Calculated properties

We ran r²SCAN+rVV10 on the clean (2×2) adatom-reconstructed Si(111) surface, with rest atoms, after uptake of 5.2 F atoms/nm² (1.53 nm² supercell) (remark: a rebuilt layer, which a real surface needn't reach; this method missed its lab check on level shifts) and found that its highest occupied level of the slab's upper half (relative to vacuum) is -5.97 eV and its lowest unoccupied level of the slab's upper half (relative to vacuum) is -4.87 eV.

We ran HSE06//r²SCAN+rVV10 on HF/β-Si3N4(0001) (reconstructed, initially bare, HF coverage 4.7 nm⁻²) (1.50 nm² supercell) (remark: a rebuilt layer, which a real surface needn't reach) and found that its highest occupied level of the slab's upper half (relative to vacuum) is -6.84 eV and its lowest unoccupied level of the slab's upper half (relative to vacuum) is -2.64 eV.